## a free-standing (001) film of 6 cation layers cut from monoclinic (P21/c) ZrO2, 2×1 cell, bare, doped with 1 Y for Zr and 1 interstitial H per 54 Å² cell, dopants in the middle layers
r²SCAN+rVV10 results
remark: not checked against measurements
mean change on doping in the bond vectors of cation layer 1, counted from the surface, mean of both faces: 0.08 Å
mean change on doping in the bond vectors of cation layer 2, counted from the surface, mean of both faces: 0.15 Å
mean change on doping in the bond vectors of cation layer 3, counted from the surface, mean of both faces: 0.17 Å

## a free-standing (111) film of 6 cation layers cut from polar orthorhombic (Pca21) HfO2, polar axis c, 1×2 cell, with 2 × (OH⁻ added on the positive face and H⁺ added on the negative face), doped with 2 La for Hf and 1 O vacancy per 90 Å² cell, dopants in the outermost cation layer at the polarization's negative face
r²SCAN+rVV10 results
remark: not checked against measurements; includes a lasting rearrangement of the host
mean doping-induced bond-vector change in cation layer 1 from the positive polar face: 0.00 Å
mean doping-induced bond-vector change in cation layer 2 from the positive polar face: 0.00 Å
mean doping-induced bond-vector change in cation layer 3 from the positive polar face: 0.01 Å
mean doping-induced bond-vector change in cation layer 4 from the positive polar face: 0.02 Å
mean doping-induced bond-vector change in cation layer 5 from the positive polar face: 0.09 Å
mean doping-induced bond-vector change in cation layer 6 from the positive polar face: 0.41 Å

## a free-standing (001) film of 6 cation layers cut from monoclinic (P21/c) ZrO2, 2×1 cell, bare, doped with 1 Sn for Zr per 54 Å² cell, dopants in the second cation layer
r²SCAN+rVV10 results
remark: not checked against measurements
mean change on doping in the bond vectors of cation layer 1, counted from the face near the dopants: 0.16 Å
mean change on doping in the bond vectors of cation layer 2, counted from the face near the dopants: 0.16 Å
mean change on doping in the bond vectors of cation layer 3, counted from the face near the dopants: 0.05 Å
mean change on doping in the bond vectors of cation layer 4, counted from the face near the dopants: 0.02 Å
mean change on doping in the bond vectors of cation layer 5, counted from the face near the dopants: 0.01 Å
mean change on doping in the bond vectors of cation layer 6, counted from the face near the dopants: 0.00 Å

## a free-standing (001) film of 6 cation layers cut from monoclinic (P21/c) ZrO2, 2×1 cell, bare, doped with 2 N for O and 1 O vacancy per 54 Å² cell, dopants in the outermost cation layer
r²SCAN+rVV10 results
remark: not checked against measurements
mean change on doping in the bond vectors of cation layer 1, counted from the face near the dopants: 0.58 Å
mean change on doping in the bond vectors of cation layer 2, counted from the face near the dopants: 0.31 Å
mean change on doping in the bond vectors of cation layer 3, counted from the face near the dopants: 0.14 Å
mean change on doping in the bond vectors of cation layer 4, counted from the face near the dopants: 0.07 Å
mean change on doping in the bond vectors of cation layer 5, counted from the face near the dopants: 0.04 Å
mean change on doping in the bond vectors of cation layer 6, counted from the face near the dopants: 0.04 Å

## a free-standing (0001) film of 7 cation layers cut from wurtzite (P63mc) AlN, 2×2 cell, with 3 × (OH⁻ added on the positive face and H⁺ added on the negative face), doped with 1 Lu for Al per 33 Å² cell, dopants in the outermost cation layer at the polarization's positive face
r²SCAN+rVV10 results
remark: not checked against measurements; includes a lasting rearrangement of the host
mean doping-induced bond-vector change in cation layer 1 from the positive polar face: 0.65 Å
mean doping-induced bond-vector change in cation layer 2 from the positive polar face: 0.14 Å
mean doping-induced bond-vector change in cation layer 3 from the positive polar face: 0.04 Å
mean doping-induced bond-vector change in cation layer 4 from the positive polar face: 0.01 Å
mean doping-induced bond-vector change in cation layer 5 from the positive polar face: 0.00 Å
mean doping-induced bond-vector change in cation layer 6 from the positive polar face: 0.00 Å

## a free-standing (100) film of 6 cation layers cut from polar orthorhombic (Pca21) Hf0.5Zr0.5O2, polar axis c, Hf and Zr in alternate planes, 1×2 cell, bare, doped with 1 Zn for Hf and 1 O vacancy per 51 Å² cell, dopants in the second cation layer at the face with the lower vacuum level before doping
r²SCAN+rVV10 results
remark: not checked against measurements
mean change on doping in the bond vectors of cation layer 1, counted from the face with the higher vacuum level before doping: 0.05 Å
mean change on doping in the bond vectors of cation layer 2, counted from the face with the higher vacuum level before doping: 0.09 Å
mean change on doping in the bond vectors of cation layer 3, counted from the face with the higher vacuum level before doping: 0.18 Å
mean change on doping in the bond vectors of cation layer 4, counted from the face with the higher vacuum level before doping: 0.43 Å
mean change on doping in the bond vectors of cation layer 5, counted from the face with the higher vacuum level before doping: 0.67 Å
mean change on doping in the bond vectors of cation layer 6, counted from the face with the higher vacuum level before doping: 0.68 Å

## free-standing (100) slab of polar orthorhombic (Pca21) ZrO$_2$ with 6 cation layers, polar axis ∥ c, uncapped, 1×2 cell, Zr-site Sr doping in the surface cation plane, 1 Sr and 1 O vacancy per 51 Å²
r²SCAN+rVV10 results
remark: not checked against measurements
mean change on doping in the bond vectors of cation layer 1, counted from the face near the dopants: 0.77 Å
mean change on doping in the bond vectors of cation layer 2, counted from the face near the dopants: 0.47 Å
mean change on doping in the bond vectors of cation layer 3, counted from the face near the dopants: 0.21 Å
mean change on doping in the bond vectors of cation layer 4, counted from the face near the dopants: 0.08 Å
mean change on doping in the bond vectors of cation layer 5, counted from the face near the dopants: 0.06 Å
mean change on doping in the bond vectors of cation layer 6, counted from the face near the dopants: 0.04 Å

## free-standing (100) slab of polar orthorhombic (Pca21) HfO$_2$ with 6 cation layers, Ps ∥ c, clean 1×2 surface supercell, 2 Sm_Hf and 1 V_O per 51 Å² cell, placed in the central layers
r²SCAN+rVV10 results
remark: not checked against measurements; the doped film is only metastable
mean change on doping in the bond vectors of cation layer 1, counted from the surface, mean of both faces: 0.19 Å
mean change on doping in the bond vectors of cation layer 2, counted from the surface, mean of both faces: 0.24 Å
mean change on doping in the bond vectors of cation layer 3, counted from the surface, mean of both faces: 0.24 Å

## unsupported 6-cation-layer Hf$_{0.5}$Zr$_{0.5}$O$_2$ (101) slab cleaved from the tetragonal P42/nmc phase, indexed on a 3.6 × 3.6 × 5.2 Å cell, Hf/Zr in alternating planes, bare, 1 Be_Hf + 1 V_O per 45 Å² cell, dopants in the middle layers
r²SCAN+rVV10 results
remark: not checked against measurements; the doped film is only metastable
mean change on doping in the bond vectors of cation layer 1, counted from the surface, mean of both faces: 0.21 Å
mean change on doping in the bond vectors of cation layer 2, counted from the surface, mean of both faces: 0.21 Å
mean change on doping in the bond vectors of cation layer 3, counted from the surface, mean of both faces: 0.36 Å

## a free-standing (100) film of 6 cation layers cut from polar orthorhombic (Pca21) HfO2, polar axis c, 1×2 cell, bare, doped with 1 Nb for Hf and 1 N for O per 51 Å² cell, dopants in the middle layers
r²SCAN+rVV10 results
remark: not checked against measurements; the doped film is only metastable
mean change on doping in the bond vectors of cation layer 1, counted from the surface, mean of both faces: 0.02 Å
mean change on doping in the bond vectors of cation layer 2, counted from the surface, mean of both faces: 0.04 Å
mean change on doping in the bond vectors of cation layer 3, counted from the surface, mean of both faces: 0.07 Å

## unsupported 6-cation-layer HfO$_2$ (101) slab cleaved from the tetragonal P42/nmc phase, Miller indices for a 3.6 × 3.6 × 5.2 Å cell, 1×2 supercell, unpassivated, 2 Y_Hf + 1 V_O per 89 Å² cell, dopants in the subsurface cation layer
r²SCAN+rVV10 results
remark: not checked against measurements; the doped film is only metastable
mean change on doping in the bond vectors of cation layer 1, counted from the face near the dopants: 0.43 Å
mean change on doping in the bond vectors of cation layer 2, counted from the face near the dopants: 0.28 Å
mean change on doping in the bond vectors of cation layer 3, counted from the face near the dopants: 0.09 Å
mean change on doping in the bond vectors of cation layer 4, counted from the face near the dopants: 0.04 Å
mean change on doping in the bond vectors of cation layer 5, counted from the face near the dopants: 0.02 Å
mean change on doping in the bond vectors of cation layer 6, counted from the face near the dopants: 0.02 Å

## a free-standing (101) film of 6 cation layers cut from tetragonal (P42/nmc) ZrO2, indexed on a 3.6 × 3.6 × 5.2 Å cell, bare, doped with 1 Ca for Zr and 1 O vacancy per 45 Å² cell, dopants in the outermost cation layer
r²SCAN+rVV10 results
remark: not checked against measurements
mean change on doping in the bond vectors of cation layer 1, counted from the face near the dopants: 0.48 Å
mean change on doping in the bond vectors of cation layer 2, counted from the face near the dopants: 0.23 Å
mean change on doping in the bond vectors of cation layer 3, counted from the face near the dopants: 0.06 Å
mean change on doping in the bond vectors of cation layer 4, counted from the face near the dopants: 0.01 Å
mean change on doping in the bond vectors of cation layer 5, counted from the face near the dopants: 0.02 Å
mean change on doping in the bond vectors of cation layer 6, counted from the face near the dopants: 0.05 Å